Computed values

| compound | symmetry | method | result |
|---|---|---|---|
| LiCeCuP2 | P3m1 | r2SCAN shifted to the HSE06 gap | static refractive index n(0) 3.90; ε_inf 15.2; refractive index at 589 nm 4.89; Δn(λ → ∞) 0.110; birefringence at 589 nm 0.416; direct absorption onset at α = 1 μm⁻¹ 1.50 eV |
| MgZn2TeO6 | C2/c | r²SCAN | average Bader volume of Mg 4.7 Å^3; average Bader volume of Zn 10.4 Å^3; average Bader volume of Te 8.5 Å^3; average Bader volume of O 13.3 Å^3 |
| orthorhombic Co₃Rh₂ intermetallic | Immm | r²SCAN | Im ε_inter at ħω = 3 eV 17; Im ε_inter at ħω = 5 eV 5.4 |
| triclinic potassium copper manganese chloride (KCu₂MnCl₈) | P-1 | r2SCAN+U+rVV10 | formation enthalpy -1.13 eV per atom |